First-principles data

## H-covered In0.5Ga0.5P(001)-2×2, band of the symmetric C-H stretch of CH3 bonded to Zn (one mode per cell) at the reacting site after the step Zn(CH3)2(g) + H* → ZnCH3* + CH4(g) (at a surface P atom; with one H on each dimer), 1.3 nm² cell
r2SCAN+rVV10 results
remark: not checked against measurements; the product may have lower forms
infrared intensity per cell for polarization perpendicular to the surface: 8.9 km/mol